Computed values

When tetragonal Al2Cu2Pd2TiHf in P-4m2 is calculated with r²SCAN, the enthalpy of formation is -0.58 eV atom⁻¹.

We ran r²SCAN on RbKCu2F8 in I-4 and found that its enthalpy of formation is -2.14 eV atom⁻¹.

We ran r²SCAN on rhombohedral PbSrNa2F6 in R3 and found that its enthalpy of formation is -3.16 eV atom⁻¹.

We ran r²SCAN on orthorhombic V2NbB in Cmcm and found that its enthalpy of formation is -0.45 eV atom⁻¹.

When Mg2Ni5AlB2 in P4/mbm is calculated with r²SCAN, the enthalpy of formation is -0.40 eV atom⁻¹.

We ran r2SCAN+rVV10 on monoclinic PuRbBr6 in C2/m and found that its enthalpy of formation is -1.45 eV atom⁻¹.

When orthorhombic AlCoNb in Amm2 is calculated with r²SCAN, the enthalpy of formation is -0.33 eV atom⁻¹.

When monoclinic MnAgCsBr4 in P2_1/m is calculated with r2SCAN+U+rVV10, the enthalpy of formation is -1.23 eV atom⁻¹.

When RhPt7Cu4 in P-3m1 is calculated with r²SCAN, the enthalpy of formation is -0.12 eV atom⁻¹.

We ran r²SCAN on orthorhombic Sn2CoLa in Pnma and found that its enthalpy of formation is -0.49 eV atom⁻¹.

When hexagonal Al5Ca4 in P6_3/mmc is calculated with r²SCAN, the enthalpy of formation is -0.32 eV atom⁻¹.

When Cr3C2 in Pnma is calculated with r²SCAN, the enthalpy of formation is 0.01 eV atom⁻¹. In the lab, it shows a formation enthalpy of -87.8 kJ/mol, or -0.182 eV/atom (orthorhombic, 298 K).

When Ba3YPt2O9 in P-3m1 is calculated with r²SCAN, the enthalpy of formation is -2.20 eV atom⁻¹.

We ran r²SCAN on tetragonal SnScSr in P4/nmm and found that its enthalpy of formation is -0.71 eV atom⁻¹.

We ran r²SCAN on orthorhombic PdCsH2 in Cmcm and found that its enthalpy of formation is -0.33 eV atom⁻¹.

When orthorhombic Be4Pt5Ca2 in Fmmm is calculated with r²SCAN, the enthalpy of formation is -0.87 eV atom⁻¹.

We ran r2SCAN+U on HgNiOsO6 in P312 and found that its enthalpy of formation is -0.90 eV atom⁻¹.

When tetragonal SnGaSe2 in I4/mcm is calculated with r2SCAN+rVV10, the enthalpy of formation is -0.49 eV atom⁻¹.

When hexagonal Ti3Sc in P6_3/mmc is calculated with r²SCAN, the enthalpy of formation is 0.07 eV atom⁻¹.

We ran r²SCAN on monoclinic Na2Cm(CO3)(PO4) in P2_1/m and found that its enthalpy of formation is -2.47 eV atom⁻¹.

We ran r²SCAN on orthorhombic Co2PaSiC in Cmcm and found that its enthalpy of formation is -0.49 eV atom⁻¹.

When GaV2O5 in C2/c is calculated with r2SCAN+U, the enthalpy of formation is -2.29 eV atom⁻¹.

When RbCoH4 in C2/m is calculated with r²SCAN, the enthalpy of formation is -0.08 eV atom⁻¹.

When Ti3V2W(PO4)6 in R3 is calculated with r2SCAN+U, the enthalpy of formation is -2.65 eV atom⁻¹.